First-principles data

compound	case	theory	remark	result
a-SiO₂ with an OH site density of 4.1 sites/nm²	reaction O-H* + HfCpCl3 → O-HfCl3* + CpH (HfCpCl3 = trichloro(cyclopentadienyl)hafnium) at a full inhibitor layer of bis(dimethylamino)dimethylsilane (bound by SiMe2(NMe2)2 + H* → SiC4H12N* + C2H7N; 2.1 per nm²), less one molecule per cell,, in-plane cell area 1.45 nm²	r²SCAN+rVV10	one patch of a glass that a learned potential made; the reference layer relaxed to a lower form; the slab has a lower form	Bader net atomic charge of the reacting O at the saddle point -1.49 e; Bader net atomic charge of the reacting H at the saddle point 0.43 e; Bader net atomic charge of the reacting Hf at the saddle point 2.46 e; Bader net atomic charge of the reacting C at the saddle point -0.19 e
a-Al₂O₃ with an OH site density of 7.2 sites/nm²	reaction [C2H5O]* + Mo(PhEt)2 → [C2H5O]Mo(PhEt)* + PhEt (Mo(PhEt)2 = bis(ethylbenzene)molybdenum) at a full inhibitor layer of ethanol (bound by EtOH + OH* → C2H5O* + H2O; 5.4 per nm²), in-plane cell area 1.11 nm²	r²SCAN+rVV10	an unconfirmed saddle; one patch of a glass that a learned potential made; the slab has a lower form	Bader net atomic charge of the reacting O at the saddle point -1.31 e; Bader net atomic charge of the reacting Mo at the saddle point 1.27 e
amorphous HfO2 with 6.7 OH per nm²	reaction O-H* + Ru(tmm)(CO)3 → O-Ru(CO)3(tmm·H)* (Ru(tmm)(CO)3 = tricarbonyl(trimethylenemethane)ruthenium) at a full inhibitor layer of aniline (bound by aniline + OH* → C6H6N* + H2O; 4.2 per nm²), less one molecule per cell,, 1.19 nm² cell	r²SCAN+rVV10	one patch of a glass that a learned potential made	Bader net atomic charge of the reacting O at the saddle point -1.29 e; Bader net atomic charge of the reacting H at the saddle point 0.47 e; Bader net atomic charge of the reacting Ru at the saddle point 0.99 e; Bader net atomic charge of the reacting C at the saddle point -0.23 e